DFT results

a Wulff-shaped particle of cubic P-43m HfO2, bare, from bulk and surface energies alone | r2SCAN+rVV10 (remark: this method missed its lab check; rests on films that keep their phase only while their symmetry is held; rough under about 2 nm) | equivalent sphere diameter below which it is more stable than the monoclinic (P21/c) phase (at that phase's density) 1.3 nm
copper in Fm-3m, no. 225, silicon impurity atom on the (111) facet, non-reconstructed (557) slab, (100)-type close-packed steps, terraces 12.4 Å across, Si_ad in a terrace fcc site, line density 1/(7.6 Å) parallel to the step | PBEsol (remark: not checked against measurements; on a coarse k-mesh) | energy above its best site as an adatom on the terrace 0.00 eV
a-In–Ga–Zn–O with cation ratio In:Ga:Zn = 3:1:1, O atom (bonded to 4 In and 1 Ga; to 3 In and 1 Ga without the defect; 2.93 Å from the defect) at interstitial H (charge -1; as H on metal; nearest metals In at 1.8 Å, Ga at 1.8 Å, In at 3.1 Å, Ga at 3.1 Å and In at 3.4 Å) | HSE06 on r2SCAN geometries (remark: such values missed their lab check; a learned potential made the glass; usually not the lowest form at this charge) | quadrupole coupling C_Q of ¹⁷O 0.81 MHz
CdS in P63mc, I1 stacking fault on (0001), under 2% tensile biaxial strain in the plane, repeated every 50 Å | r2SCAN (remark: not checked against measurements) | theoretical band gap without the fault 1.575 eV
clean W(110), tetraisopropoxohafnium adsorbed on a full inhibitor layer of bis(dimethylamino)dimethylsilane (bound by SiMe2(NMe2)2 → SiC4H12N* + C2H6N*; 1.3 per nm²), less one molecule per cell,, 1.48 nm² supercell | optB88-vdW//r2SCAN+rVV10 (remark: not checked against measurements) | molecular adsorption energy (negative if bound) -2.77 eV
wurtzite Al0.67Sc0.33N(0001) capacitor with short-circuited Rh(110) electrodes, 8 cation monolayers, alloy ordered with zigzag chains of the minor cation, misfit taken up by straining the fcc Rh, atomically abrupt interfaces, no domain walls, numbering starts at the interface with negative polarization charge | r2SCAN+rVV10 (remark: not checked against measurements; the electrode is strained by up to 5.0%) | density of states at the Fermi level in cation plane 7 0.0083 per eV per cation | density of states at the Fermi level in cation plane 8 0.035 per eV per cation
gas-phase dissociative ionization e⁻ + MeCH=NH → CH3CHN + H⁺ + 2 e⁻, parent molecule: ethanimine | PBE0-D3(BJ)//ωB97X-D3(BJ) | thermochemical threshold energy at 0 K 17.30 eV
InGaZnO4 in the amorphous phase, O atom (neighbours Zn at 2.04 Å (which has 4 O), In at 2.08 Å (5 O), Zn at 2.09 Å (4 O), In at 2.11 Å (5 O); 2.75 Å from the defect) at an O vacancy (charge 0; the missing O was bonded to 2 In and 1 Zn; nearest metals Zn at 1.7 Å, In at 1.8 Å, In at 2.2 Å, Zn at 2.7 Å and Zn at 3.1 Å) | r2SCAN ΔSCF (remark: not checked against measurements; a learned potential made the glass) | core-level O 1s binding-energy shift (relative to its element's mean in the defect-free film) -0.36 eV
cobalt monosilicide in P2_13, no. 198, (310) surface plane, outer planes as cut: Si/Co/Co/Si at depths of 0.0/0.1/0.2/0.3 Å | RPBE//rev-vdW-DF2 (remark: not checked against measurements) | surface energy 1.82 J/m2
Si(110) at 1 ML H coverage (one H on every top-layer Si), reaction SiH3Me → SiH2Me* + H* (opening one of the surface's Si-Si bonds; SiH3Me = methylsilane), cell footprint 1.25 nm², gas pressure set to 10 Pa | transition-state theory on ωB97M-V//r2SCAN+rVV10 (remark: r2SCAN+rVV10 missed its lab check on sticking probabilities; with estimated vibrations) | log10 of the rate constant of the reaction from the adsorbed state in s⁻¹ (250 °C) -16.3
the aqueous cleavage of the Sn-O bond of Sn(OH)3-OSn(OH)3 (a cluster model of SnO2) by HCl, 3 further explicit waters, etchant at 1 mol/L, its parts already together, a path on which the metal first binds the new group | LC-ωPBE-D3(BJ)/SMD//B3LYP-D4 (remark: this method missed its lab check; the metal has fewer neighbors than in many solids, so may react far more easily than its film; the metal may hold too few waters; ωB97M-V's barriers on metals are below measured ones; forms with a further bridge, which can be much lower, were left out) | Gibbs energy barrier at 25 °C (largest rise from the reactants or any minimum reached first) 48.4 kJ/mol | log10 of the Eyring rate per bond in s⁻¹ (25 °C, 1 mol/L of preassociated etchant) 4.3
clean Ru(0001), reaction HfCp(OMe)3 → C8H13HfO3* + H* (by C-H scission; HfCp(OMe)3 = (cyclopentadienyl)trimethoxohafnium) at a full inhibitor layer of bis(dimethylamino)dimethylsilane (bound by SiMe2(NMe2)2 → SiC6H17N2* + ½ H2; 1.9 per nm²), less one molecule per cell,, cell footprint 1.57 nm², gas pressure set to 10 Pa | transition-state theory on r2SCAN+rVV10 (remark: not checked against measurements; with estimated vibrations) | Arrhenius activation energy of the reaction from the adsorbed state (250 °C) 0.55 eV | log10 of the prefactor of the reaction from the adsorbed state in s⁻¹ (250 °C) 13.1 | log10 of the rate constant of the reaction from the adsorbed state in s⁻¹ (250 °C) 7.8 | log10 of the reverse rate constant in s⁻¹ (250 °C) 6.6 | log10 of the reaction probability per collision (250 °C) 0.0
a single Ir adatom on Ir(110)-(1×2), with missing rows | RPBE (remark: the same calculation in r2SCAN+rVV10 missed its lab check on metal adatoms) | adsorption energy from the free atom (negative if bound) -5.829 eV
a-In–Ga–Zn–O with cation ratio In:Ga:Zn = 4:1:1, random O atom, free of defects | LAK with a full core hole on r2SCAN geometries (remark: such values missed their lab check; a learned potential made the glass) | scatter (1σ) of the centroid of the O K-edge absorption (over 32 sites) 0.26 eV | centroid of the O K-edge absorption (over 528 to 548 eV, with 1 eV broadening, calibrated to ZnO's measured peak, mean over the 7 sites where it's bonded to 2 In and 1 Ga) 538.38 eV | centroid of the O K-edge absorption (over 528 to 548 eV, with 1 eV broadening, calibrated to ZnO's measured peak, mean over the 3 sites where it's bonded to 2 In, 1 Ga and 1 Zn) 538.10 eV | centroid of the O K-edge absorption (over 528 to 548 eV, with 1 eV broadening, calibrated to ZnO's measured peak, mean over the 3 sites where it's bonded to 3 In) 538.29 eV | centroid of the O K-edge absorption (over 528 to 548 eV, with 1 eV broadening, calibrated to ZnO's measured peak, mean over the 8 sites where it's bonded to 3 In and 1 Zn) 538.25 eV | centroid of the O K-edge absorption (over 528 to 548 eV, with 1 eV broadening, calibrated to ZnO's measured peak, mean over the 3 sites where it's bonded to 4 In) 538.12 eV
film of SiO2 on (001) Si0.5Ge0.5 fully strained to Si, O atom (bonded to 2 Si at 1.57 to 1.75 Å with an angle of 136°; 2.3 Å from the defect's centre; 3.1 Å into the amorphous SiO2 from the interface) at interstitial H (charge -1; 4.5 Å into the amorphous SiO2 from the interface) in a stack | r2SCAN ΔSCF on HSE06 geometries (remark: atoms' shifts narrowly missed their lab check; one small model of the interface; the alloy is an ordered stand-in) | core-level O 1s binding-energy shift (relative to the same atom without the defect) -2.67 eV
α-cristobalite SiO2(101) at a coverage of 4.9 Cl nm⁻², inhibitor layer of aniline (bound by aniline + Cl* → C6H6N* + HCl), 1.63 nm² supercell | optB88-vdW//r2SCAN+rVV10 (remark: r2SCAN+rVV10 missed its lab check on layers' densities and losses; this layer may not form) | saturation coverage (until sites run out or further molecules gain over 0.5 eV less than the first) 4.9 molecules per nm²
the gas-phase dissociative electron attachment e⁻ + ZrF4(NH3) → ZrF3(NH3)⁻ + F | PBE0-D3(BJ)//ωB97X-D3(BJ) (remark: not checked against measurements) | thermochemical threshold energy at 0 K 6.18 eV
dissociative electron attachment to gas-phase ReOF3 yielding F⁻ and ReOF2 | ωB97M-V//ωB97X-D3(BJ) (remark: not checked against measurements) | thermochemical threshold energy at 0 K 0.70 eV
surface reaction Mo(CH3)Cl_ads → MoCl_ads + CH3_ads over Mo(321) | optB88-vdW//rev-vdW-DF2 (remark: the same calculation in rev-vdW-DF2 missed its lab check) | activation barrier from the adsorbed reactant 0.19 eV
attack by the O atom of aqueous NH2OH on Ga2O3 (modeled by the Ga(OH)2(H2O)-OGa(OH)2(H2O) cluster) with rupture of the Ga–O bond, 3 additional explicit water molecules, 1 M etchant, pathway in which the metal first binds the incoming group | ωB97M-V/SMD//B3LYP-D4 (remark: this method missed its lab check; the metal has fewer neighbors than in many solids, so may react far more easily than its film; the metal may hold too few waters; ωB97M-V's barriers on metals are below measured ones; forms with a further bridge, which can be much lower, were left out) | Gibbs energy barrier at 25 °C (largest rise from the reactants or any minimum reached first) 34.5 kJ/mol | log10 of the Eyring rate per bond in s⁻¹ (25 °C, 1 mol/L of etchant) 6.7
gas-phase reaction SiH3N(C(CH3)(NCH3))(CH3) → HMe-amd + SiH2, HMe-amd: N,N'-dimethylacetamidine | r2SCAN+rVV10//PBE0-D3(BJ) (remark: not checked against measurements) | reaction enthalpy at 298 K 293.0 kJ/mol
CH2CHCCHCHCHC* dissociation to CHCHCCHCHCHC* + H* at the (111) surface of rhodium | RPBE//rev-vdW-DF2 (remark: not checked against measurements) | reaction energy (each species adsorbed separately) -0.02 eV
two-atom system of uncharged In and Te in free space, lowest state found, E(AB) − E(A) − E(B) | scalar-relativistic LDA (remark: not checked against measurements) | interaction energy (0.8 Å apart) 716.6 eV | interaction energy (0.9 Å apart) 456.7 eV | interaction energy (1 Å apart) 288.6 eV | interaction energy (1.1 Å apart) 182.6 eV | interaction energy (1.2 Å apart) 116.4 eV | interaction energy (1.3 Å apart) 74.85 eV
c-boron nitride, Mg interstitial (Mg_{i}) | r2SCAN with HSE06 band edges (remark: a lower state may be missing; the host's gap may be too narrow) | transition level above valence band (+2/+1) 3.63 eV | transition level below conduction band (+2/+1) 2.16 eV | transition level above valence band (+1/0) 4.42 eV | transition level below conduction band (+1/0) 1.37 eV